{"compound": "ordered Ga₂.₅Al₂.₅C₃P", "space_group": "P3m1", "method": "GGA-PBEsol", "ΔHf [eV/atom]": 0.17}
{"compound": "CdZnTe2", "space_group": "P3m1", "method": "GGA-PBE", "lowest ω_opt(Γ) (< 0 if imaginary) [cm-1]": 32.98}
{"compound": "Sr2VSO6", "space_group": "P-1", "method": "PBE+U", "total magnetic moment per atom [μ_B/atom]": 0.00}
{"compound": "InAl₂F₉", "space_group": "P4/mmm", "system": "at 6 gigapascals", "method": "HSE06", "computed energy band gap [eV]": 7.53}
{"compound": "CrVS4", "space_group": "P-6m2", "method": "r²SCAN", "total magnetic moment per atom [μ_B/atom]": 0.16}
{"compound": "TiNiSi₂", "space_group": "Pmn2₁", "system": "+1.6% biaxial strain parallel to (001), zero out-of-plane strain", "method": "CHGNet 0.3.0 (machine-learned potential)", "remark": "doubtful: it relaxed to a cell whose proportions differ from the given one's by over 8%", "strain energy [meV atom⁻¹]": 6.184, "average in-plane stress (tensile positive) [GPa]": 4.285}
{"compound": "SrCaScReO₆", "space_group": "F4̄3m", "method": "GGA-PBEsol", "mean atomic volume [A^3/atom]": 12.5}
{"compound": "ZnTlAlO₄", "space_group": "R3m", "method": "GGA-PBE", "mean atomic volume [A^3/atom]": 12.2}